First-principles data

Calculations on wurtzite-structure AlN with 16.7% of its cation sites occupied by Y (stress-free, one quasi-random Al40Y8N48 cell) with r²SCAN (remark: the same calculation in HSE06 missed its lab check) yield a calculated band gap (counting any defect levels) of 3.9 eV. With rev-vdW-DF2//r2SCAN+rVV10, we obtain for the reaction Mo(PhEt)2 → Mo(PhEt)* + PhEt (Mo(PhEt)2 = bis(ethylbenzene)molybdenum) on amorphous TiO2 with 4.1 OH per nm² (1.46 nm² cell) (remark: not checked against measurements; one patch of a glass that a learned potential made) an overall energy change of reaction from isolated reactants to isolated products of -0.08 eV. Calculations on the isolated neutral As–Ru diatomic system (lowest electronic state found, relative to the separate atoms) with scalar-relativistic ωB97M-V (remark: not checked against measurements) yield a two-body interaction energy at 1.3 Å separation of 38.06 eV, a two-body interaction energy at 1.4 Å separation of 22.36 eV, a two-body interaction energy at 1.5 Å separation of 12.42 eV, a two-body interaction energy at 1.6 Å separation of 6.162 eV, a two-body interaction energy at 1.8 Å separation of 0.003 eV and a two-body interaction energy at 2 Å separation of -2.000 eV. Calculations on a surface Si atom (bonded to 3 O, and to C of the adsorbate; 1.4 Å below the adsorbate-free surface's top heavy atom) beside reacted AlEt3 (split into C4H10Al (on O) and C2H5 (on Si)) on dehydrated amorphous SiO$_{2}$ with strained, exposed Si sites and 1.4 free OH/nm² (coverage 0.69 per nm²) with PBEsol ΔSCF on r2SCAN+rVV10 geometries (remark: its lab check passed, but had no case like this; one small patch, and a learned potential made the glass; the surface is metastable, as it has a lower form; other products may be lower) yield a binding energy E$_{b}$ of the silicon 2p3/2 level with respect to the vacuum level of the surface without adsorbates (calibrated to one measured line) of 107.99 eV and a ΔBE(Si 2p3/2) vs. the substrate peak of -0.58 eV. With r²SCAN, we obtain for an O atom (of a hydroxyl; neighbours Zn at 1.94 Å (which has 4 O), In at 2.09 Å (5 O); H at 0.972 Å; 0.97 Å from the defect) at interstitial H (charge +1; as a hydroxyl; nearest metals In at 2.6 Å, Ga at 2.7 Å, Zn at 2.7 Å, Zn at 2.8 Å and Ga at 3.0 Å) in am-InGaZnO$_{4}$ (remark: such values missed their lab check; a learned potential made the glass) a C_Q(¹⁷O) of -6.31 MHz and an asymmetry parameter η of the electric field gradient tensor of 0.68. Calculations on the reaction cyclo[CH2CH2CH2CH2CH2CH2]* → cyclo[CH2CH2CH2CH2CH2CH]* + H* on W(110) with r2SCAN+rVV10//rev-vdW-DF2 (remark: the same calculation in rev-vdW-DF2 missed its lab check) yield an E$_{a}$ from the adsorbed reactant of 0.64 eV and an apparent activation barrier, referenced to the gas-phase reactant of -0.12 eV. Calculations on the aqueous conversion of [VOF2(H2O)3]⁺ (distorted octahedral, singlet) to [VOF2(H2O)2]⁺ (square pyramidal, singlet) (balanced by liquid water) with r2SCAN-D4/SMD//B3LYP-D4 with no outer waters (remark: not checked against measurements) yield a standard Gibbs energy change (ΔG°, 25 °C) of 15.3 kJ mol⁻¹. With optB88-vdW//rev-vdW-DF2, we obtain for SiF$_{2}$N(CH$_{3}$)$_{2}$* decomposition to SiFN(CH$_{3}$)$_{2}$* + F* on the Si termination of C49-TiSi$_{2}$(021) in the a < c < b cell setting (remark: the same calculation in rev-vdW-DF2 missed its lab check) an E$_{a}$ from the adsorbed reactant of 0.59 eV.